According to DFT-r2SCAN, the (10-10) facet of Zr3Fe3GaGe2 in P-62m, hexagonal (Zr-terminated, with Ge beneath) has a displacement of surface zirconium atoms away from the middle of the slab of -0.18 Å. At the DFT-r2SCAN level, Mg on Ga's site next to Mg on Ga's site in zinc-blende GaP in F-43m shows a pair binding energy (positive if bound) for Mg_{Ga}′ + Mg_{Ga}′ → (Mg_{Ga}–Mg_{Ga})′′ of -0.33 eV.